InAlPSb in P3m1, no. 156 by PET-MAD-S 1.6 (machine-learned potential) => minimum optical phonon frequency ω_min at the Γ point (imaginary modes negative) 52.58 cm-1
PdNi2InSb in P3m1, no. 156 by DFT-PBEsol => minimum optical phonon frequency ω_min at the Γ point (imaginary modes negative) 88.81 cm-1
Mn5ZnGa2 in I4/mmm, no. 139 by DFT-PBEsol (remark: doubtful) => minimum optical phonon frequency ω_min at the Γ point (imaginary modes negative) 145.8 cm-1
CaRhSiN in P4/nmm by DFT-PBEsol => minimum optical phonon frequency ω_min at the Γ point (imaginary modes negative) 104.2 cm-1
Ca3Zn2Ga in P-3m1 by DFT-PBEsol => minimum optical phonon frequency ω_min at the Γ point (imaginary modes negative) 59.53 cm-1
Mg8La in I4/mmm, no. 139 by DFT-PBEsol => minimum optical phonon frequency ω_min at the Γ point (imaginary modes negative) 99.19 cm-1
Y2ScAlO6 in R-3, no. 148 by MACE-MPA-0 (machine-learned potential) => minimum optical phonon frequency ω_min at the Γ point (imaginary modes negative) 114.7 cm-1
CoPt2Ni in Pmm2, no. 25 by EAM (force field) => minimum optical phonon frequency ω_min at the Γ point (imaginary modes negative) 80.26 cm-1